Calculations on TiZrPb₂O₆ (P4mm) (biaxially strained by -3.6% in the (100) plane) with CHGNet 0.3.0 (machine-learned potential) yield a volume of 14 Å³ per atom.